Calculated properties

Compound; Symmetry; Case; Functional; Remark; ¹⁷O nuclear quadrupole coupling e²Qq/h [MHz]; Integrated spin magnetization in the atom's Voronoi volume [electrons]
α-Al2O3; -; defect pair of the H interstitial and the H interstitial, charge +1, spin 1/2, about C1 symmetry, nucleus: O with 1 H at 1.06 Å and 4 Al at 1.91 to 2.15 Å, 2.14 Å from the atom with the most spin; r2SCAN on HSE06 geometries; this charge is never the stable one; -4.68; 0.101
α-quartz SiO2; -; B-on-Si substitution, charge 0, spin 1/2, about C1 symmetry, nucleus: O with 1 Si at 1.66 Å, with the most spin; r2SCAN on HSE06 geometries; -; -15.3; 0.899
monoclinic HfO2; P21/c; Ti on Hf's site, charge -1, spin 1/2, about C1 symmetry, nucleus: O with 2 Hf at 2.02 to 2.04 Å and 1 Ti at 2.06 Å, 2.06 Å from the atom with the most spin; r2SCAN on HSE06 geometries; -; 0.50; -0.003